Computed values

compound, system, functional, remark, Mo 3d5/2 core-level shift (CLS) referenced to Mo with 2 O and 2 Cl neighbors in the free MoO₂Cl₂ molecule [eV], core-hole screening contribution to the Mo 3d5/2 BE shift (referenced to Mo with 2 O and 2 Cl bonded neighbors in MoO₂Cl₂ vapor) [eV]
hydroxylated anatase TiO₂(001) surface (4.7 terminal OH/nm²), "Mo atom (bonded to 2 O and 2 Cl, and to O of the surface) of intact adsorbed MoO2Cl2, θ = 0.78 nm⁻²", r2SCAN ΔSCF on r2SCAN+rVV10 geometries, "not checked against measurements; the real surface's full reconstruction is left out; less sure, as electrons probably drifted into a level that the hole pulls down; less sure for a transition metal in a compound", -1.12, -1.79